{"compound": "ordered AlP₀.₅As₀.₂₅Sb₀.₂₅", "space_group": "Amm2", "system": "under biaxial strain of -0.75% in the (001) plane", "method": "N12", "average volume per atom [Å³/atom]": 22.2}